Simulation summary

## Mo(110), with half a layer of O in threefold hollows (2×1), C atom (in C2H5O; bonded to 2 H, O and C) of reacted SiMe3(OEt) (split into C3H9Si (on O) and C2H5O (on Mo)), coverage 0.89 per nm²
PBEsol ΔSCF on r²SCAN+rVV10 geometries results
remark: not checked against measurements; other products may be lower
core-level C 1s binding-energy shift (relative to C bonded to 2 H, O and C in gaseous SiMe3(OEt), after adding the adsorbate-free surface's work function): -0.69 eV

## pristine AlN(10-10) surface, reaction HfCl4 → HfCl3* + Cl* (dissociative adsorption), surface supercell of 0.93 nm²
rev-vdW-DF2//r²SCAN+rVV10 results
remark: not checked against measurements
adsorption energy prior to reaction, negative for binding: -4.69 eV

## α-Al₂O₃ in R-3c, Rh incorporated on the Al sublattice (RhAl), total magnetic moment 1 μB for q = -1 and 2 μB for q = -2
DD-r²SCAN results
remark: such values missed their lab check
Franck–Condon energy EFC in final charge state -1, from the ground-state geometry of initial charge state -2: 1.69 eV
Huang–Rhys factor S for relaxation in charge state -1 from the geometry of charge state -2: 27
1D effective phonon energy ħΩ, charge -1, -1/-2 CCD: 55 meV
Franck–Condon energy EFC in final charge state -2, from the ground-state geometry of initial charge state -1: 1.76 eV
Huang–Rhys factor S for relaxation in charge state -2 from the geometry of charge state -1: 30
1D effective phonon energy ħΩ, charge -2, -1/-2 CCD: 51 meV

## a free-standing (110) film of 8 cation layers cut from monoclinic (P21/c) Hf0.5Zr0.5O2, Hf and Zr in alternate planes, at +1.5% biaxial strain, bare
r²SCAN+rVV10 results
remark: not checked against measurements
effective coordination number in cation layer 1, counted from the surface with the higher vacuum level: 5.3
effective coordination number in cation layer 2, counted from the surface with the higher vacuum level: 6.4
effective coordination number in cation layer 3, counted from the surface with the higher vacuum level: 6.6
effective coordination number in cation layer 4, counted from the surface with the higher vacuum level: 6.7
effective coordination number in cation layer 5, counted from the surface with the higher vacuum level: 6.7
effective coordination number in cation layer 6, counted from the surface with the higher vacuum level: 6.6

## α-Ta, F diffusing interstitially, path: the lowest for long-range travel
DFT (PBEsol) results
remark: this method missed its lab check
energy barrier to migration with the cell volume changed hydrostatically by -1.5%: 0.467 eV
energy barrier to migration with the cell volume changed hydrostatically by +1.5%: 0.409 eV
minimum hopping barrier among orientations at ε_biaxial = -2% in the (110) plane: 0.491 eV
minimum hopping barrier among orientations at ε_biaxial = +2% in the (110) plane: 0.437 eV
migration energy at -1% strain under uniaxial stress along [100], most favorable orientation: 0.454 eV
migration energy at +1% strain under uniaxial stress along [100], most favorable orientation: 0.484 eV

## gas-phase reaction CH2C(NH2)NH2 → CH2C(NH)NH2 + H
a collision-limit estimate on ωB97M(2)//PBE0-D3(BJ) with Lindemann falloff results
remark: not checked against measurements
upper bound on the rate constant as log10(k/s⁻¹), 300 °C, 100 Pa N₂: -15.8

## wurtzite Al₀.₇₅Sc₀.₂₅N carrying Zn on the cation sublattice at 2.08% site occupancy and O on the anion sublattice at 2.08% site occupancy, fully relaxed, single Al₃₅Sc₁₂ZnN₄₇O SQS
r²SCAN+rVV10 results
mean atomic charge of Al from Bader analysis: 2.50 e
mean atomic charge of Sc from Bader analysis: 1.89 e
mean atomic charge of Zn from Bader analysis: 1.08 e
mean atomic charge of N from Bader analysis: -2.33 e
mean atomic charge of O from Bader analysis: -1.52 e

## displacement of 3 H₂O from [FeCl₃(H₂O)₃] by Cl⁻ to yield [FeCl₄]⁻ in water
LC-ωPBE-D3(BJ)/SMD//B3LYP-D4 with no outer waters results
remark: the same calculation in ωB97M-V/SMD missed its lab check; the method's mean absolute error on like measurements is 8.8 log units
log10 of the stability constant at 25 °C: 14.2

## Al in Fm-3m, stretched along [100] with all other stress components relaxed to a constant 2 GPa hydrostatic tension, stress and strain in excess of their hydrostatic values
r2SCAN meta-GGA results
remark: past the first instability in r2SCAN
strain perpendicular to both the pulling direction and [010] at 35% axial extension: -4.1 %

## amorphous In-Ga-Zn oxide (In:Ga:Zn = 1:1:4), Ga atom (neighbours O at 1.79, 1.82 and 1.87 Å; H at 1.77 Å; nearest metal In at 3.18 Å; 1.77 Å from the defect) at an O vacancy holding two H (charge +2; as one H on metal and a hydroxyl; the missing O was bonded to 2 Ga and 1 Zn; nearest metals Ga at 1.8 Å, Zn at 1.9 Å, Ga at 2.0 Å, Ga at 3.2 Å and Ga at 3.4 Å)
HSE06 ΔSCF on r²SCAN geometries results
remark: not checked against measurements; a learned potential made the glass; without the cell's charged background, about 0.2 eV higher per unit of positive charge
core-electron binding energy shift ΔCEBE of Ga 2p from the Ga mean in the defect-free film: 0.47 eV

## reaction SiHBrI₂(g) + e⁻ → SiBrI₂⁺(g) + H⁻(g) + e⁻
r²SCAN-D4//ωB97X-D3(BJ) results
remark: not checked against measurements
thermochemical threshold at 0 K: 10.12 eV

## gas-phase dissociation RhCp(cod)⁺ → RhCp⁺ + cod, cod: 1,5-cyclooctadiene
ωB97M-V//ωB97X-D3(BJ) results
remark: not checked against measurements
dissociation energy (T = 0 K): 3.44 eV